bare NiSi(010), in the setting Pnma, whose b is the shortest axis, surface Ni atom (bonded to 4 Si, and to Br of the adsorbate; 0.2 Å above the adsorbate-free surface's top heavy atom) beside intact adsorbed HBr, coverage 0.89 per nm² | r2SCAN ΔSCF on r2SCAN+rVV10 geometries (remark: its lab check passed, but had no case like this; the thin slab distorts; the surface is metastable, as it has a lower form; at best metastable, as a reacted form is lower) | core-level Ni 2p3/2 binding-energy shift (relative to the substrate's own line) -0.86 eV | initial-state part of the Ni 2p3/2 shift (relative to the substrate's own line) -0.86 eV | final-state (screening) part of the Ni 2p3/2 shift (relative to the substrate's own line) 0.00 eV